DFT results

cubic TaC was studied in r2SCAN, where its weighted surface energy γ̄ (Wulff shape) equals 1.68 J m⁻², its percentage area of the main crystallographic form in the equilibrium habit equals 100 %, its degree of flatness of the equilibrium particle shape equals 1, its elongation of the equilibrium morphology equals 1 and its formation energy at a particle size of 5 nm equals -0.507 eV per atom. As measured, TaC (phase not stated) has a mean surface energy of 1.29 J/m² (1373 K).
CsSe<sub>4</sub>S<sub>5</sub> (P-1) was studied in r²SCAN+rVV10, where its weighted surface energy γ̄ (Wulff shape) equals 0.20 J m⁻², its percentage area of the main crystallographic form in the equilibrium habit equals 28 %, its degree of flatness of the equilibrium particle shape equals 1.12, its elongation of the equilibrium morphology equals 1.5 and its formation energy at a particle size of 5 nm equals -0.179 eV per atom.
Within r2SCAN, TiO<sub>2</sub> (C2/m) is found to have a weighted surface energy γ̄ (Wulff shape) of 0.78 J m⁻², a percentage area of the main crystallographic form in the equilibrium habit of 35 %, a degree of flatness of the equilibrium particle shape of 1.46, an elongation of the equilibrium morphology of 1.36, a Wulff crystal sphericity of 0.86 and a formation energy at a particle size of 5 nm of -3.195 eV per atom. Experimentally, TiO2 (rutile, P42/mnm) has a mean surface energy of 2.2 J/m² (anhydrous surface).
KMo<sub>3</sub>Te<sub>3</sub> (P6<sub>3</sub>/m) was studied in r²SCAN+rVV10, where its weighted surface energy γ̄ (Wulff shape) equals 0.38 J m⁻², its degree of flatness of the equilibrium particle shape equals 1, its elongation of the equilibrium morphology equals 3.44, its Wulff crystal sphericity equals 0.78 and its formation energy at a particle size of 5 nm equals -0.478 eV per atom.